First-principles data

BaAu3Zn2 (No. 191)
functional: r²SCAN
pressure coefficient of the highest zone-center phonon frequency: 6.19 cm⁻¹ per GPa
Grüneisen parameter γ of the highest Γ-point mode: 2.62
pressure coefficient of the highest-frequency Raman mode: 2.95 cm⁻¹ per GPa
min. mode Gruneisen parameter at Γ (wavenumbers over 50 cm⁻¹): 1.81
bulk modulus K under hydrostatic loading: 79 GPa

CsH2PO2 (No. 62)
functional: r²SCAN
pressure coefficient of the highest zone-center phonon frequency: 26.77 cm⁻¹ per GPa
Grüneisen parameter γ of the highest Γ-point mode: 0.12
pressure coefficient of the highest-frequency Raman mode: 26.77 cm⁻¹ per GPa
min. mode Gruneisen parameter at Γ (wavenumbers over 50 cm⁻¹): -0.24
bulk modulus K under hydrostatic loading: 11 GPa

Sc6N5 (C2/m)
functional: r²SCAN
pressure coefficient of the highest zone-center phonon frequency: 3.77 cm⁻¹ per GPa
Grüneisen parameter γ of the highest Γ-point mode: 1.09
pressure coefficient of the highest-frequency Raman mode: 3.78 cm⁻¹ per GPa
min. mode Gruneisen parameter at Γ (wavenumbers over 50 cm⁻¹): 1.09
bulk modulus K under hydrostatic loading: 174 GPa
maximum phonon frequency ω_max at the Gamma point (no NAC): 601 cm⁻¹

Sc2GeTe4 (C2/m)
functional: r²SCAN
pressure coefficient of the highest zone-center phonon frequency: 6.13 cm⁻¹ per GPa
Grüneisen parameter γ of the highest Γ-point mode: 0.92
pressure coefficient of the highest-frequency Raman mode: 5.66 cm⁻¹ per GPa
min. mode Gruneisen parameter at Γ (wavenumbers over 50 cm⁻¹): 0.68
bulk modulus K under hydrostatic loading: 36 GPa
maximum phonon frequency ω_max at the Gamma point (no NAC): 243 cm⁻¹

CaCrSi4O10 (P4/ncc)
functional: r²SCAN+U
pressure coefficient of the highest zone-center phonon frequency: 7.57 cm⁻¹ per GPa
Grüneisen parameter γ of the highest Γ-point mode: 0.60
pressure coefficient of the highest-frequency Raman mode: 7.36 cm⁻¹ per GPa
min. mode Gruneisen parameter at Γ (wavenumbers over 50 cm⁻¹): -12.66
bulk modulus K under hydrostatic loading: 102 GPa
maximum phonon frequency ω_max at the Gamma point (no NAC): 1285 cm⁻¹